Computed values

According to HSE06 on r2SCAN geometries, an In atom (neighbours O at 2.05, 2.09, 2.13, 2.18 and 2.39 Å; nearest metal Ga at 3.14 Å; 2.39 Å from the defect) at an O vacancy (charge +1; the missing O was bonded to 2 In, 1 Ga and 1 Zn; nearest metals In at 1.9 Å, Zn at 2.2 Å, In at 2.4 Å, Ga at 2.6 Å and Ga at 3.7 Å) in amorphous phase of In-Ga-Zn-O with 2:3:1 cation stoichiometry (remark: not checked against measurements; a learned potential made the glass; it may ionize in a larger cell; this method's Ga and In couplings were 30 to 70% too small in two measured radicals; the isotropic part lacks core polarization; this form is never the stable one in HSE06) has an isotropic ¹¹⁵In hyperfine coupling of 87.0 MHz, a principal ¹¹⁵In hyperfine value (smallest in size) of 85.0 MHz, a principal ¹¹⁵In hyperfine value (middle in size) of 85.0 MHz and a principal ¹¹⁵In hyperfine value (largest in size) of 90.0 MHz.
At the PBEsol at r2SCAN's lattice level, the Al_Ga–H_i center in monoclinic Ga1 In1 O4 Zn1 (P2/m) (Ga and Zn ordered in rows, charge +1, C1 but nearly Cs symmetry, local vibrational mode: the highest of 4, mainly a stretch of O-H) shows a harmonic wavenumber of 3466 cm-1.
At the RPBE//r2SCAN+rVV10 level, the reaction C5H13O2Si* → C3H7* + C2H6O2Si* at a full inhibitor layer of trimethoxy(propyl)silane (bound by Si(nPr)(OMe)3 → SiC5H13O2* + CH2O* + ½ H2; 2.0 per nm²) on bare (110) face of molybdenum (simulation cell cross-section 1.54 nm²) (remark: r2SCAN+rVV10 missed its lab check on layers' densities and losses; other bonds change too; the products may lie far above their lowest places) shows a reaction energy (to the adsorbed products) of 0.67 eV.
At the ωB97M(2)//PBE0-D3(BJ) level, the gas-phase reaction Rh(MeCp)(cod) → Rh(MeCp) + cod (cod: 1,5-cyclooctadiene) (remark: not checked against measurements) shows a bond dissociation enthalpy at 298 K of 404.7 kJ/mol.
At the r2SCAN on r2SCAN+rVV10 geometries level, an O atom (in C5O5W; bonded to C; one of 4 alike) of reacted W(CO)6 (split into C5O5W (on Al and Ni) and CO (on Ni)) on pristine NiAl(110) (adsorption density 1.08 nm⁻²) (remark: other products may be lower) shows a Bader charge of O (ground state) of -1.14 e, a Bader charge of O (with the core hole, counting its charge) of -0.73 e, an adsorbate's gain of Bader electrons with the core hole (which overstates the charge transfer) of 0.82 and a range of the initial-state O 1s shifts over the like atoms (highest less lowest) of 0.17 eV.
At the ωB97M-V/SMD//B3LYP-D4 level, the first transition state along the H2SO4-mediated Si–N hydrolysis pathway of an aqueous Si(NH2)2F-NHSiH3 cluster representing Si3N4 (3 further explicit waters, etchant at 1 mol/L, its parts already together, associative path; at this point: Si-O forms) shows a Si-N Wiberg bond order (bond to the leaving group) of 0.84, an intrinsic atomic orbital charge on the central Si of 1.88 e, an intrinsic atomic orbital charge on the leaving N of -1.20 e and a Si-O Wiberg bond order (forming bond) of 0.08.
According to PBE0-D3(BJ) on r2SCAN+rVV10 geometries, the reaction Si-O + HCl → Si-Cl + H-O of one molecule with one Si-O bond in methylated silica glass (SiCOH) with three Si atoms per methyl group (simulation cell Si30C10O55H30) (attack on Si bonded to 4 O, cleaving one typical 1.62 Å bond to O that bridges 2 Si at 137°) (remark: barely checked against measurements; the glass is a bond-switching model; probably about 0.2 eV too low, to judge by coupled cluster on molecules; the highest of 2 saddles; a higher saddle may lie on the way) has a transition-state energy (relative to the free gas and the empty glass) of 1.33 eV and an activation barrier (from the molecule's lowest state beside the bond) of 1.46 eV.
According to PBE0-D3(BJ)//ωB97X-D3(BJ), the gas-phase dissociative electron attachment e⁻ + ScCl2(OEt) → ScCl(OEt) + Cl⁻ (remark: not checked against measurements) has a thermochemical threshold energy at 0 K of 1.67 eV.
At the RPBE level, a regular Hf-O bond near the interface of monoclinic HfO2(001) on amorphous SiO2 (0.3 Å into the monoclinic HfO2 from interface 1, total charge 0, reaction: Hf-O + NH3 → Hf-NH2 + H-O) (remark: one path at one site in one model; not checked against measurements) shows an energy of the initial state relative to the neutral site alone and NH3 in the gas of -0.05 eV, an energy of the transition state relative to the neutral site alone and NH3 in the gas of 2.01 eV and an energy of the final state relative to the neutral site alone and NH3 in the gas of 1.29 eV.
According to r2SCAN + Boltzmann transport with a constant relaxation time, rubidium-intercalated graphite (RbC8) (structure optimized with r2SCAN, axes chosen so that c > b > a) (remark: this method missed its lab check on Hall coefficients for a constant mean free path; so anisotropic that a polycrystal's value can lie far from the mean) has an ordinary weak-field Hall coefficient at 295 K (negative if electron-like) (field along a) of -7.12 ×10⁻¹⁰ m³/C, an ordinary weak-field Hall coefficient at 295 K (negative if electron-like) (field along b) of 3.54 ×10⁻¹⁰ m³/C, an ordinary weak-field Hall coefficient at 295 K (negative if electron-like) (field along c) of 2.70 ×10⁻¹⁰ m³/C and an ordinary weak-field Hall coefficient at 295 K (negative if electron-like) (averaged over directions) of -0.292 ×10⁻¹⁰ m³/C.
According to ωB97M-V//ωB97X-D3(BJ), the gas-phase dissociative ionization e⁻ + ZrCl2(NMe2) → ZrCl(NMe2)⁺ + Cl + 2 e⁻ (remark: not checked against measurements) has a thermochemical threshold energy at 0 K of 11.62 eV.
According to rev-vdW-DF2//r2SCAN+rVV10, atomic F adsorbed on bare Ge(100), with buckled dimers (p(2×2)) (coverage 0.78 per nm²) (remark: the same calculation in r2SCAN+rVV10 missed its lab check) has an adsorption energy (negative if bound) of -4.48 eV and an adsorption energy (against half a free F2 molecule) of -3.30 eV.
At the one-shot HSE06 on r2SCAN+rVV10 orbitals and geometries level, a free-standing (111) film of 5 cation layers cut from polar orthorhombic (Pca21) Hf0.5Zr0.5O2 (polar axis c, Hf and Zr in alternate planes, at +1.5% biaxial strain, bare) (remark: not checked against measurements; includes the effect of the field from its faces' net charge) shows an excess energy per surface area (mean of both faces, relative to the equally strained crystal) of 1.328 J/m² and an energy relative to the bulk monoclinic (P21/c) phase without strain of 469.8 meV per cation.
According to r2SCAN-D4/SMD//B3LYP-D4, the aqueous cleavage of the Si-N bond of Si(NH2)2F-NH2 (a cluster model of silicon nitride) by OH⁻ (3 further explicit waters, etchant at 1 mol/L, associative path) (remark: this method missed its lab check) has a Gibbs energy of the reactant complex relative to the separated reactants (25 °C) of 25.9 kJ/mol, a Gibbs energy of the first transition state relative to the separated reactants (Si-O forms and H transfer, 25 °C) of 57.7 kJ/mol, a Gibbs energy of the first intermediate relative to the separated reactants (adduct, 25 °C) of -0.9 kJ/mol, a Gibbs energy of the second transition state relative to the separated reactants (H transfer, 25 °C) of -0.9 kJ/mol, a Gibbs energy of the second intermediate relative to the separated reactants (adduct, 25 °C) of -10.9 kJ/mol and a Gibbs energy of the third intermediate relative to the separated reactants (adduct, 25 °C) of -12.2 kJ/mol.
At the HSE06 hybrid DFT level, nitrogen substituting for oxygen in amorphous indium gallium zinc oxide (In:Ga:Zn = 3:2:1) (on a host O site, original nearest neighbours Ga (1.86 Å), Ga (1.95 Å) and In (2.15 Å)) (remark: a learned potential made the glass; not checked against measurements, and a related check on crystals missed; a single hole may be bound too weakly; one site in one model) shows a transition level below conduction band (+1/0) of 0.72 eV, a transition level below conduction band (0/-1) of 0.52 eV, a transition level above valence band (+1/0) of 1.81 eV and a transition level above valence band (0/-1) of 2.01 eV.
According to transition-state theory on optB88-vdW//r2SCAN+rVV10, the reaction C2H3O2* → C2H3O* + O* at a full inhibitor layer of acetic acid (bound by AcOH → C2H3O2* + H*; 3.2 per nm²) on clean (001) surface of C54-type TiSi2 (simulation cell cross-section 1.57 nm²) (remark: r2SCAN+rVV10 missed its lab check on layers' densities and losses; no saddle was found; the slab has a lower form) has a log10 of the forward rate per site in s⁻¹, ignoring the reverse reaction (250 °C) of 12.3.